AgZnAl2 (P4mm) | DFT (r2SCAN) | real part of the dielectric constant at a wavelength of 633 nm -23 | dielectric loss factor ε″ at 633 nm wavelength 30